Computed values

Sr impurity replacing Hf at the 180° DW on (010) in the polar o-phase (Pca2_1) of Hf$_{0.5}$Zr$_{0.5}$O$_{2}$, tetragonal pattern preserved, polar layers aligned, layered cation ordering alternating along c, charge state -2, defect at (0, 0, 0) in the nonpolar parent cell, one defect per 53 Å² of wall area | r2SCAN+rVV10 | d$_{min}$(Sr) at the lowest-energy domain-wall site 2.32 Å | Bader charge on Sr at the lowest-energy domain-wall site 1.58 e | shortest bond length of Sr in the energetically favoured domain 2.27 Å | Bader charge on Sr in the energetically favoured domain 1.58 e